formula; case; theory; remark; result
amorphous Si3N4 with 4.3 NH2 and 4.3 NH per nm²; "reaction N-H* + MoCl5 → N-MoCl4* + HCl at a full inhibitor layer of phenol (bound by phenol → C6H5O* + H*; 1.7 per nm²), less one molecule per cell,, 1.16 nm² cell"; HSE06-D3(BJ)//r²SCAN+rVV10; "not checked against measurements; its edge-sharing tetrahedra may be unusually reactive; one patch of a glass that a learned potential made; the slab has a lower form"; "saddle-point energy relative to the isolated reactants -1.18 eV; ΔE‡ shift of the TS level by the inhibitor (inhibited − uninhibited, best site on each) 0.09 eV; energy change of reaction from isolated reactants to adsorbed products -1.59 eV; reaction energy from the separated reactants to the separated products -1.26 eV"
a-HfO2 (6.7 OH/nm²); "reaction O-[C4H12NSi]* + Hf(NO3)4 → O-Hf(NO3)3* + [C4H12NSi]NO3 at a full inhibitor layer of bis(dimethylamino)dimethylsilane (bound by SiMe2(NMe2)2 + H* → SiC4H12N* + C2H7N; 1.7 per nm²), surface cell area 1.19 nm²"; r²SCAN+rVV10; "an unconfirmed saddle; one patch of a glass that a learned potential made"; "shorter active Si-O distance in the transition state 2.06 Å; longer forming-or-breaking Si-O distance at the TS 2.37 Å; d(Hf–O)_TS, shortest of 3 reacting pairs 2.02 Å; transition-state Hf···O separation, maximum of 3 reacting pairs 2.40 Å"
bare Ru(0001); "reaction Si(OH)(OtBu)3 → C12H27O4Si* + H* (by O-H scission; Si(OH)(OtBu)3 = tris(tert-butoxy)(hydroxy)silane) at a full inhibitor layer of butanethiol (bound by BuSH → C4H9S* + ½ H2; 5.7 per nm²), 1.57 nm² cell"; optB88-vdW//r²SCAN+rVV10; "not checked against measurements; a surface atom is drawn up, over an unknown barrier; from a constrained structure, not a true saddle"; "saddle-point energy relative to the isolated reactants 6.19 eV; reaction barrier from the adsorbed state 7.17 eV; ΔE‡ shift of the TS level by the inhibitor (inhibited − uninhibited, best site on each) 7.28 eV"
Co (0001), bare; "reaction [C4H10O3P]* + Ru(tmm)(CO)3 → [C4H10O3P]Ru(tmm)(CO)2* + CO (Ru(tmm)(CO)3 = tricarbonyl(trimethylenemethane)ruthenium) at a full inhibitor layer of butylphosphonic acid (bound by BuPO3H2 → PC4H10O3* + ½ H2; 5.4 per nm²), A = 1.47 nm², P = 10 Pa"; transition-state theory on optB88-vdW//r²SCAN+rVV10; "not checked against measurements; a structure isn't fully relaxed; from a constrained structure, not a true saddle; with estimated vibrations"; base-10 logarithm of the unimolecular rate constant from the adsorbed state in s⁻¹ at 250 °C -51.5
Co native oxide surface model: wurtzite CoO(0001), 5.7 OH/nm², all bridging; "reaction HfCl4 → HfCl3* + Cl* at a full inhibitor layer of (dimethylamino)trimethylsilane (bound by SiMe3(NMe2) + H* → SiC3H9* + C2H7N; 2.8 per nm²), less one molecule per cell,, surface cell area 1.40 nm²"; HSE06-D3(BJ)//r²SCAN+rVV10; not checked against measurements; "saddle-point energy relative to the isolated reactants -3.40 eV; reaction barrier from the adsorbed state 0.19 eV; ΔE‡ shift of the TS level by the inhibitor (inhibited − uninhibited, best site on each) -0.43 eV; energy change of reaction from isolated reactants to adsorbed products -3.74 eV"
Mo (110), bare; "reaction Ta(NtBu)(NMe2)3 → Ta(NtBu)(NMe2)2* + NMe2* (Ta(NtBu)(NMe2)3 = (tert-butylimido)tris(dimethylamido)tantalum) at a full inhibitor layer of aniline (bound by aniline → C6H6N* + ½ H2; 2.6 per nm²), A = 1.54 nm², P = 10 Pa"; transition-state theory on rev-vdW-DF2//r²SCAN+rVV10; "not checked against measurements; from a constrained structure, not a true saddle; with estimated vibrations"; base-10 logarithm of the unimolecular rate constant from the adsorbed state in s⁻¹ at 250 °C -24.7
clean (100)-oriented TiN surface; "reaction [C4H10N]* + Mo(CO)6 → [C4H10N]Mo(CO)5* + CO at a full inhibitor layer of butylamine (bound by BuNH2 → C4H10N* + ½ H2; 5.6 per nm²), surface cell area 1.78 nm²"; rev-vdW-DF2//r²SCAN+rVV10; "not checked against measurements; from a constrained structure, not a true saddle; its electronic state is in doubt"; reaction barrier from the adsorbed state 4.13 eV
W (110), bare; "bis(diethylamino)silane adsorbed on a full inhibitor layer of aniline (bound by aniline → C6H6N* + ½ H2; 2.7 per nm²), less one molecule per cell,, surface cell area 1.48 nm²"; rev-vdW-DF2//r²SCAN+rVV10; not checked against measurements; ΔE_ads for the molecularly adsorbed state (negative = stable) -2.07 eV
amorphous MoO3 with 4.1 OH per nm² (a model of molybdenum's native oxide), carrying the product of Ru(cymene)(chd) → Ru(cymene)* + chd; reaction Ru(cymene)* + H2 → Ru(H2)* + cymene, A = 1.46 nm², P = 10 Pa; transition-state theory on r²SCAN+rVV10; "not checked against measurements; a lower path may exist; from a constrained structure, not a true saddle; one patch of a glass that a learned potential made; the precursor's own reaction is doubtful; with estimated vibrations"; log10 γ (γ = reaction probability per collision) at 250 °C -11.3
clean c-TaN(100), distorted; "reaction HfCp(NMe2)3 → C11H22HfN3* + H* (by C-H scission, on the surface's metal atoms; HfCp(NMe2)3 = (cyclopentadienyl)tris(dimethylamido)hafnium), surface cell area 1.54 nm²"; rev-vdW-DF2//r²SCAN+rVV10; "r2SCAN+rVV10 missed its lab check on barriers; a structure isn't fully relaxed; includes a rearrangement of the surface; its electronic state is in doubt; the ideal slab's distortion is peculiar to this cell"; reaction barrier from the adsorbed state 1.05 eV
amorphous SiO2 with 4.1 OH per nm²; "reaction O-H* + Ta(NtBu)(NMe2)3 → O-Ta(NtBu)(NMe2)2* + HNMe2 (Ta(NtBu)(NMe2)3 = (tert-butylimido)tris(dimethylamido)tantalum) at a full inhibitor layer of (dimethylamino)trimethylsilane (bound by SiMe3(NMe2) + H* → SiC3H9* + C2H7N; 2.8 per nm²), less one molecule per cell,, 1.45 nm² cell, gas at 10 Pa"; transition-state theory on HSE06-D3(BJ)//r²SCAN+rVV10; "not checked against measurements; includes a rearrangement of the surface; one patch of a glass that a learned potential made; the slab has a lower form; with estimated vibrations"; "log10 of the net turnover frequency in s⁻¹ at 150 °C, neglecting competing reactions 4.1; log10 of the net turnover frequency in s⁻¹ at 250 °C, neglecting competing reactions 3.2; log10 of the net turnover frequency in s⁻¹ at 350 °C, neglecting competing reactions 2.2"
Cu (111), bare; bis(N,N'-diisopropylacetamidinato)cobalt adsorbed, surface cell area 1.48 nm²; transition-state theory on rev-vdW-DF2//r²SCAN+rVV10; "this method missed its lab check on desorption; a lower, reacted state exists; the adsorbed molecule has a nearly broken bond"; "Arrhenius activation energy for molecular desorption (250 °C) 1.55 eV; log10 of the first-order rate constant for molecular desorption in s⁻¹ at 150 °C 4.6; log10 of the first-order rate constant for molecular desorption in s⁻¹ at 250 °C 8.2; log10 of the first-order rate constant for molecular desorption in s⁻¹ at 350 °C 10.6; log10 of the first-order rate constant for molecular desorption in s⁻¹ at 450 °C 12.3"
a-Ta2O5 (4.7 OH/nm²); reaction Ru(cymene)(chd) → Ru(cymene)* + chd (Ru(cymene)(chd) = (1,3-cyclohexadiene)(p-cymene)ruthenium), surface cell area 1.27 nm²; r²SCAN+rVV10; "not checked against measurements; one patch of a glass that a learned potential made; the slab has a lower form"; "energy change of reaction from isolated reactants to adsorbed products 0.89 eV; reaction energy from the separated reactants to the separated products 1.71 eV; product desorption energy 0.82 eV"
amorphous Al2O3 with 7.2 OH per square nanometre, following O-H* + MoO2Br2 → O-MoO2Br* + HBr; reaction MoO2Br* + H2 → MoHO2* + HBr, surface cell area 1.11 nm²; r²SCAN+rVV10; "not checked against measurements; one patch of a glass that a learned potential made; the slab has a lower form"; "reaction barrier from the adsorbed state 1.68 eV; saddle-point energy relative to the isolated reactants 1.56 eV; energy change of reaction from isolated reactants to adsorbed products 1.16 eV; reaction energy from the separated reactants to the separated products 1.48 eV; product desorption energy 0.32 eV"
NH2- and H-passivated Si(100)-(2×1) with one of each on every dimer and the NH2 groups lined up on a single side of the row; tetrakis(ethylmethylamido)hafnium adsorbed, surface cell area 1.18 nm²; rev-vdW-DF2//r²SCAN+rVV10; "not checked against measurements; crowded by its periodic images"; ΔE_ads for the molecularly adsorbed state (negative = stable) -0.85 eV
clean CoSi2(111) whose top three atomic planes are Si, Co and Si, in that order; "reaction [C6H6N]* + Ru(tmm)(CO)3 → [C6H6N]Ru(tmm)(CO)2* + CO (Ru(tmm)(CO)3 = tricarbonyl(trimethylenemethane)ruthenium) at a full inhibitor layer of aniline (bound by aniline → C6H6N* + H*; 3.6 per nm²), less one molecule per cell,, surface cell area 1.10 nm²"; optB88-vdW//r²SCAN+rVV10; "not checked against measurements; a lower path may exist; from a constrained structure, not a true saddle"; saddle-point energy relative to the isolated reactants 1.37 eV
bare WC(0001), ending in W; "reaction HfCp(NMe2)3 → C11H22HfN3* + H* (by C-H scission; HfCp(NMe2)3 = (cyclopentadienyl)tris(dimethylamido)hafnium), 0.88 nm² cell"; r²SCAN+rVV10; not checked against measurements; energy change of reaction from isolated reactants to adsorbed products -5.01 eV
hydroxylated rutile SnO2(110) surface, terminal OH density 4.7 nm⁻² and bridging OH density 4.7 nm⁻²; "reaction O-[C3H9Si]* + MoCl5 → O-MoCl4* + [C3H9Si]Cl at a full inhibitor layer of (dimethylamino)trimethylsilane (bound by SiMe3(NMe2) + H* → SiC3H9* + C2H7N; 2.3 per nm²), less one molecule per cell,, A = 1.29 nm², P = 10 Pa"; transition-state theory on r²SCAN+rVV10; "not checked against measurements; a higher saddle may lie on the way; an unconfirmed saddle; sensitive to the slab's thickness; with estimated vibrations"; "log10 of the net turnover frequency in s⁻¹ at 250 °C, neglecting competing reactions -23.9; log10 of the net turnover frequency in s⁻¹ at 400 °C, neglecting competing reactions -18.4; log10 of the net turnover frequency in s⁻¹ at 550 °C, neglecting competing reactions -15.1"
bare TiN(100) vs. amorphous HfO2 (6.7 OH nm⁻²); initial uptake of diethylzinc with no inhibitor, at 10 Pa precursor; transition-state theory on optB88-vdW//r²SCAN+rVV10 (no better than guessing on published processes); "r2SCAN+rVV10 missed its lab check on sticking probabilities; first steps on ideal surfaces, not a film's selectivity; one patch of a glass that a learned potential made; the limits are for a further step that takes 1 s or no time; this approach missed its lab check on selectivity; uptake on TiN(100) may be too high"; "lower limit of log10 of the uptake rate on TiN(100) over that on HfO2 at 150 °C -10.9; lower limit of log10 of the uptake rate on TiN(100) over that on HfO2 at 250 °C -8.7; lower limit of log10 of the uptake rate on TiN(100) over that on HfO2 at 350 °C -7.2; log10(r_TiN(100)/r_HfO2) upper bound (150 °C) -4.9; log10(r_TiN(100)/r_HfO2) upper bound (250 °C) -3.7; log10(r_TiN(100)/r_HfO2) upper bound (350 °C) -2.8"
(0001) facet of hexagonal La2O3 bearing 10.0 hydroxyl (OH) groups per square nanometer; "reaction C6H6N* + H* → aniline at a full inhibitor layer of aniline (bound by aniline + OH* → C6H6N* + H2O; 3.3 per nm²), surface cell area 1.20 nm²"; transition-state theory on ωB97M-V//r²SCAN+rVV10; "r2SCAN+rVV10 missed its lab check on layers' densities and losses; other bonds change too; the slab has a lower form; the surface has many forms, and lower ones may exist"; "E_A (Arrhenius) for volatile product desorption at 250 °C 1.02 eV; base-10 logarithm of the product desorption rate constant in s⁻¹ at 250 °C 8.1"
wurtzite ZnO(0001) surface hydroxylated with 5.6 OH/nm² at bridging sites; "reaction HfCl4 → HfCl3* + Cl* at a full inhibitor layer of (dimethylamino)trimethylsilane (bound by SiMe3(NMe2) + H* → SiC3H9* + C2H7N; 2.8 per nm²), less one molecule per cell,, surface cell area 1.44 nm²"; rev-vdW-DF2//r²SCAN+rVV10; "not checked against measurements; the polar slab has an unscreened field"; "saddle-point energy relative to the isolated reactants -2.70 eV; reaction barrier from the adsorbed state 0.46 eV; energy change of reaction from isolated reactants to adsorbed products -2.82 eV"
(3 OH + 1 H2O) per 4 top Ga atoms on GaN(0001); reaction O-H* + HfCl4 → O-HfCl3* + HCl, A = 1.05 nm², P = 10 Pa; transition-state theory on HSE06-D3(BJ)//r²SCAN+rVV10; "r2SCAN+rVV10 missed its lab check on sticking probabilities; a lower path may exist; includes a surface proton's move; other bonds change too; the polar slab has an unscreened field; the slab has a lower form"; "Arrhenius activation energy E_a with the adsorbed state as initial state, T = 250 °C 0.25 eV; base-10 logarithm of the unimolecular rate constant from the adsorbed state in s⁻¹ at 250 °C 10.0"
amorphous WO3 with 4.1 OH per nm² (a model of tungsten's native oxide) on which MoOF4 has reacted with a surface O-H* to give O-MoOF3* and HF; H2 adsorbed, surface cell area 1.46 nm²; r²SCAN+rVV10; "not checked against measurements; one patch of a glass that a learned potential made; the precursor's own reaction is doubtful"; ΔE_ads for the molecularly adsorbed state (negative = stable) -0.12 eV
disordered RuO2/Ru(0001) with 3.8 OH nm⁻², a stand-in for ruthenium's native oxide; "reaction CoCp2 → C10H9Co* + H* (by C-H scission, and then H2O leaves to the gas, taking the surface's OH with it; CoCp2 = bis(cyclopentadienyl)cobalt), surface cell area 1.57 nm²"; optB88-vdW//r²SCAN+rVV10; "not checked against measurements; its electronic state is in doubt; one patch of a glass that a learned potential made"; "energy change of reaction from isolated reactants to adsorbed products -1.38 eV; reaction energy from the separated reactants to the separated products -1.13 eV; product desorption energy 0.25 eV"